Calculated properties

DFT (r2SCAN) run on Sc3As2 (scandium arsenide) in Pnma finished: superconducting temperature at other mu star (0.10) = 0.00 K, superconducting temperature at other mu star (0.16) = 0.00 K
HSE06 with spin–orbit coupling run on BeSnP2 in I-42d finished: undoped Seebeck coefficient (900 K) = -16 μV/K
DFT (r2SCAN) run on Sc-Ni-In compound ScNi2In in Fm-3m finished: plasma energy = 5.4 eV, root mean square Fermi speed = 0.53 ×10⁶ m/s, states of both spins at Fermi level = 0.58 per eV per atom, electron phonon coupling lambda = 0.33, transport electron phonon coupling = 0.37, phonon energy below which half of the transport coupling lies = 13 meV
DFT (r2SCAN) run on BaAuAl2 in Cmcm finished: resistivity at 300 K (a) = 20 μΩ cm, resistivity at 300 K (b) = 54 μΩ cm, resistivity at 300 K (c) = 22 μΩ cm